First-principles data

Calculations on InKP2O7 (C2) with r²SCAN yield an electron effective mass of 0.59 m₀. With PBEsol, we obtain for NbGaO4 (Cmmm) an electron effective mass of 0.59 m₀. With PBE, we obtain for a sheet of AgNbCl6 an electron effective mass of 1.77 m₀. With LDA, we obtain for ZnSnO2 (P4/nmm) an electron effective mass of 0.31 m₀. Calculations on a sheet of W2MoS6 with PBE yield an electron effective mass of 0.39 m₀. With PBE, we obtain for ZrSiO4 (F-43m) (in the unit cell of GeSiO4) an electron effective mass of 0.67 m₀. With PBE+D3, we obtain for NaTlSb2Se4 (C2/m) an electron effective mass of 0.19 m₀. Calculations on Mo2W2S5Se3 (Pm) ([100] axis strained uniaxially by +2.4%) with GLLB-SC (remark: doubtful) yield an electron effective mass of 0.63 m₀. Calculations on LiBiPb2O6 (R3) (-1.5% biaxial strain in the (0001) plane) with GLLB-SC (remark: doubtful) yield an electron effective mass of 4.47 m₀. Calculations on FeBi2AlO6 (R3) with PBEsol (remark: doubtful) yield an electron effective mass of 5.44 m₀. With r²SCAN, we obtain for Na3SbO4 (I-43m) an electron effective mass of 0.42 m₀. With r²SCAN, we obtain for ZnPbO2 (P4/nmm) (+3% biaxial strain parallel to (001)) an electron effective mass of 0.29 m₀. With r²SCAN, we obtain for GaZnInO4 (R3m) an electron effective mass of 0.22 m₀. As measured, GaZnInO4 (amorphous) has an electron mass of 0.34 m_e. Calculations on ZnK3Cl5 (I4/mcm) with LDA yield an electron effective mass of 0.42 m₀. With PW91, we obtain for Ag2TaNbO6 (C2/c) an electron effective mass of 0.81 m₀. With revPBE+D3(BJ), we obtain for Li2PNO2 (Cmc21) (+1% biaxial strain parallel to (010)) an electron effective mass of 0.57 m₀. With GLLB-SC, we obtain for WMoS2Se2 (Pm) (-4.5% biaxial strain in the (001) plane, other dimensions held) (remark: doubtful) an electron effective mass of 0.42 m₀. Calculations on ZrHfS2Se2 (P3m1) with LDA (remark: doubtful: the gap is so narrow that the bands may be inverted) yield an electron effective mass of 0.44 m₀. With PBEsol, we obtain for NbTaO5 (P2/m) (+1.5% biaxial strain parallel to (001)) (remark: doubtful) an electron effective mass of 0.44 m₀. With PBEsol, we obtain for MgCdScGa3O8 (R3m) (on the lattice of MgCdAlGa3O8) an electron effective mass of 0.29 m₀. Calculations on CsAgH4SO5 (Cm) with PBE yield an electron effective mass of 1.05 m₀. With PBEsol, we obtain for HfSiO4 (Cmmm) (under 3 GPa pressure) an electron effective mass of 0.54 m₀. Calculations on Sn2SbNbO6 (Amm2) with PBE yield an electron effective mass of 0.39 m₀. Calculations on GeSiO3 (Amm2) with PBE yield an electron effective mass of 0.57 m₀.